DFT results

We ran r2SCAN on tetragonal Ag1 Hf2 Pt9 (P4/mmm, #123) and found that its resistivity times mean free path along worst axis is 16.1 ×10⁻¹⁶ Ω m².